YOF, neutral O vacancy, rhombohedral, charge 0 by r2SCAN (remark: this method missed its lab check) → energy of formation taking half the total energy of an isolated O2 molecule as the reference 7.21 eV
lithium fluoride, Schottky defect by HSE06 → formation energy for well-separated, fully charged defects 2.10 eV
wurtzite beryllia, neutral vacancy on the O sublattice, q = 0 by RPA+ on HSE06's orbitals (remark: this method missed its lab check) → energy of formation taking half the total energy of an isolated O2 molecule as the reference 8.03 eV
rock-salt sodium bromide, neutral vacancy on the Br sublattice, q = 0, unpaired electrons: 1 by HSE06 (remark: this method missed its lab check) → energy of formation taking half the total energy of an isolated Br2 molecule as the reference 4.25 eV
Al2O3, neutral O vacancy (on the site with bonds of Al 1.75, Al 1.75, Al 1.87 Å), θ-phase, charge 0 by CCSD(T) embedded in RPA+ (remark: this method missed its lab check) → energy of formation taking half the total energy of an isolated O2 molecule as the reference 7.01 eV
monoclinic zirconium oxide, neutral vacancy on the O sublattice (on the site with bonds of Zr 2.15, Zr 2.17, Zr 2.26, Zr 2.27 Å), q = 0 by r2SCAN (remark: this method missed its lab check) → energy of formation taking half the total energy of an isolated O2 molecule as the reference 6.48 eV
rock-salt calcium sulphide, Schottky defect by RPA+ on r2SCAN's orbitals (remark: not checked against measurements) → formation energy for well-separated, fully charged defects 5.83 eV
fluorite-type strontium difluoride, neutral vacancy on the F sublattice, q = 0, unpaired electrons: 1 by r2SCAN (remark: not checked against measurements) → energy of formation taking half the total energy of an isolated F2 molecule as the reference 6.93 eV
ordered ferroelectric Hf0.5Zr0.5O2, neutral vacancy on the O sublattice (on the site with bonds of Hf 2.04, Hf 2.14, Zr 2.17 Å), q = 0 by RPA+ on r2SCAN's orbitals (remark: this method missed its lab check) → energy of formation taking half the total energy of an isolated O2 molecule as the reference 6.75 eV
garnet Y3Al5O12, neutral vacancy on the O sublattice, q = 0 by r2SCAN (remark: this method missed its lab check) → energy of formation taking half the total energy of an isolated O2 molecule as the reference 6.97 eV
rock-salt lithium bromide, Schottky defect by HSE06 → formation energy for well-separated, fully charged defects 1.06 eV
muriate of potash, neutral vacancy on the Cl sublattice, q = 0, unpaired electrons: 1 by CCSD(T) embedded in RPA+ (remark: this method missed its lab check) → energy of formation taking half the total energy of an isolated Cl2 molecule as the reference 5.08 eV
calcia, Schottky defect by HSE06 (remark: not checked against measurements) → formation energy for well-separated, fully charged defects 5.71 eV
rock-salt rubidium chloride, neutral vacancy on the Cl sublattice, q = 0, unpaired electrons: 1 by HSE06 (remark: this method missed its lab check) → energy of formation taking half the total energy of an isolated Cl2 molecule as the reference 4.60 eV
polar orthorhombic hafnium dioxide, neutral vacancy on the O sublattice (on the site with bonds of Hf 2.12, Hf 2.14, Hf 2.23, Hf 2.24 Å), q = 0 by RPA+ on r2SCAN's orbitals (remark: this method missed its lab check) → energy of formation taking half the total energy of an isolated O2 molecule as the reference 6.65 eV